{"formula": "wurtzite GaN", "case": "Zn-Zn pair (ZnGa–ZnGa), ground-state configuration in each charge state", "xc": "HSE06 hybrid DFT", "remark": "the pair may not be bound; its two charges lie on unlike sites or axes; not checked against measurements", "(-1/-2) charge transition level above the VBM at -1.5% hydrostatic volume change [eV]": 1.188, "(-1/-2) charge transition level above the VBM at +1.5% hydrostatic volume change [eV]": 1.157, "(-1/-2) charge transition level above the VBM at -2% biaxial strain in the (001) plane [eV]": 1.225, "(-1/-2) charge transition level above the VBM at +2% biaxial strain in the (001) plane [eV]": 0.994, "(-1/-2) charge transition level above the VBM at -1% strain under uniaxial stress along [100], most favorable defect orientation [eV]": 1.184, "(-1/-2) charge transition level above the VBM at +1% strain under uniaxial stress along [100], most favorable defect orientation [eV]": 1.149}
{"formula": "wurtzite AlN", "case": "Y-Mg pair (YAl–MgAl), ground-state configuration in each charge state", "xc": "HSE06 hybrid DFT", "remark": "not checked against measurements", "(0/-1) charge transition level above the VBM at -1.5% hydrostatic volume change [eV]": 0.978, "(0/-1) charge transition level above the VBM at +1.5% hydrostatic volume change [eV]": 0.941, "(0/-1) charge transition level above the VBM at -2% biaxial strain in the (001) plane [eV]": 1.153, "(0/-1) charge transition level above the VBM at +2% biaxial strain in the (001) plane [eV]": 0.777, "(0/-1) charge transition level above the VBM at -1% strain under uniaxial stress along [100], most favorable defect orientation [eV]": 1.001, "(0/-1) charge transition level above the VBM at +1% strain under uniaxial stress along [100], most favorable defect orientation [eV]": 0.920}
{"formula": "zinc-blende GaAs", "sg": "F-43m", "case": "Mo incorporated on the Ga sublattice (MoGa), ground-state configuration in each charge state", "xc": "HSE06 hybrid DFT", "remark": "the spin is unsure", "(0/-1) charge transition level above the VBM at -1.5% hydrostatic volume change [eV]": 1.238, "(0/-1) transition level above the valence band maximum under -2% biaxial (001) in-plane strain, for the lowest-energy orientation [eV]": 1.186, "(0/-1) charge transition level above the VBM at -1% strain under uniaxial stress along [110], most favorable defect orientation [eV]": 1.188}
{"formula": "β-Ga₂O₃", "sg": "C2/m", "case": "Hf-Ca pair (HfGa–CaGa), ground-state configuration in each charge state", "xc": "HSE06 hybrid DFT", "remark": "the supercell may bias an open shell's anisotropy; not checked against measurements", "(+1/0) charge transition level above the VBM at -1.5% hydrostatic volume change [eV]": 0.502, "(+1/0) charge transition level above the VBM at +1.5% hydrostatic volume change [eV]": 0.514, "(+1/0) charge transition level above the VBM at +2% biaxial strain in the (001) plane [eV]": 0.409, "thermodynamic transition level ε(+1/0) relative to the valence band maximum, uniaxial stress along [100] giving -1% strain [eV]": 0.499, "thermodynamic transition level ε(+1/0) relative to the valence band maximum, uniaxial stress along [100] giving +1% strain [eV]": 0.496}
{"formula": "monoclinic ZrO2", "sg": "P21/c", "case": "Nb on Zr's site next to a vacancy of O, in its lowest form at each charge", "xc": "HSE06 hybrid DFT", "remark": "the supercell may bias an open shell's anisotropy; not checked against measurements", "(0/-1) charge transition level above the VBM at -1.5% hydrostatic volume change [eV]": 4.641, "(0/-1) charge transition level above the VBM at +1.5% hydrostatic volume change [eV]": 4.544, "(0/-1) charge transition level above the VBM at -2% biaxial strain in the (001) plane [eV]": 4.763, "(0/-1) charge transition level above the VBM at +2% biaxial strain in the (001) plane [eV]": 4.449, "thermodynamic transition level ε(0/-1) relative to the valence band maximum, uniaxial stress along [100] giving -1% strain [eV]": 4.630, "thermodynamic transition level ε(0/-1) relative to the valence band maximum, uniaxial stress along [100] giving +1% strain [eV]": 4.536}
{"formula": "wurtzite ZnO", "case": "Li-Ag pair (Liᵢ–Ag(Zn)), ground-state configuration in each charge state", "xc": "HSE06 hybrid DFT", "remark": "not checked against measurements", "(+1/0) charge transition level above the VBM at -1.5% hydrostatic volume change [eV]": 0.634, "(+1/0) charge transition level above the VBM at +1.5% hydrostatic volume change [eV]": 0.636, "(+1/0) charge transition level above the VBM at -2% biaxial strain in the (001) plane [eV]": 0.636, "(+1/0) charge transition level above the VBM at +2% biaxial strain in the (001) plane [eV]": 0.622, "(+1/0) charge transition level above the VBM at -1% strain under uniaxial stress along [100], most favorable defect orientation [eV]": 0.626, "(+1/0) charge transition level above the VBM at +1% strain under uniaxial stress along [100], most favorable defect orientation [eV]": 0.629}